When a surface Mo atom (bonded to O and 10 Mo, and to As of the adsorbate; 1.1 Å below the adsorbate-free surface's top heavy atom) beside intact adsorbed AsH3 on Mo(110), with half a layer of O in threefold hollows (2×1) (coverage 0.89 per nm²) is calculated with RPBE ΔSCF on r²SCAN+rVV10 geometries (remark: its lab check passed, but had no case like this; at best metastable, as a reacted form is lower), the molybdenum 3d5/2 electron binding energy below the Fermi level after calibration against a single experimental peak is 227.93 eV and the Mo 3d5/2 binding energy shift relative to the substrate peak is 0.04 eV.
We ran rev-vdW-DF2//r²SCAN+rVV10 on the etch step (*Si)SiF3 + H(g) → *Si• + SiHF3(g) (H• breaking the last Si-Si back bond; once the site has reacted with 2 F2) on Si(111), with one F on each top Si atom (1.15 nm² cell) (remark: not checked against measurements; an adsorbed atom starts beneath the surface) and found that its adsorption energy of the reactant in the initial state, negative when bound is -0.03 eV, its net reaction energy including product desorption, relative to the separated reactants is -2.25 eV, its energy of the adsorbed product state with respect to the separated reactants is -2.53 eV and its energy to desorb the gaseous product is 0.28 eV.
When a pristine Si–O bond near the a-SiO2/a-InGaZnO4 interface (structural model 2) (2.1 Å into the amorphous SiO2 from interface 1, total charge 0, reaction: Si-O + NH3 → Si-NH2 + H-O) is calculated with DFT-r2SCAN (remark: one path at one site in one model; may include a change elsewhere in the stack; only H's modes are counted, with one too many at the saddle; not checked against measurements), the ΔZPE of the forward barrier for H is -0.070 eV, the forward-barrier shift from zero-point motion with deuterium is -0.050 eV, the zero-point correction to the reverse barrier with hydrogen is -0.039 eV, the ZPE(transition state) − ZPE(final state) for deuterium is -0.027 eV, the zero-point energy contribution to ΔE of reaction, with hydrogen is -0.032 eV and the ΔZPE of reaction for D is -0.022 eV.
When ZrBeSi [P63/mmc] (crystal structure from r2SCAN) is calculated with HSE06 + Boltzmann transport with a constant mean free path (remark: the same calculation in r2SCAN missed its lab check), the Hall carrier concentration nH at 295 K (from the magnitude of the mean RH) is 0.451 ×10²² cm⁻³ and the μH(295 K) per nm of mean free path is 3.08 cm² V⁻¹ s⁻¹.